Simulation summary

monoclinic GaSbSe (space group Cm, #8); DFT-HSE06; calculated smallest direct gap 2.053 eV
tetragonal Y4Ir3Au (space group P4/mmm, #123), +3% uniaxial strain along [100], other dimensions held; DFT-PBEsol; energy relative to the unstrained cell 7.898 meV/atom; uniaxial stress, positive in tension 4.042 GPa
BaSrTi2O6 (space group P4/mmm); r²SCAN+rVV10; mean electron effective mass 0.61 m_e
Fe5Ga (space group P4/mmm); LDA (VWN); density of states within about 0.2 eV of the Fermi level 0.975 states/eV per atom; spin polarisation near the Fermi level -24.99 %; largest spin moment on one atom 2.473 μB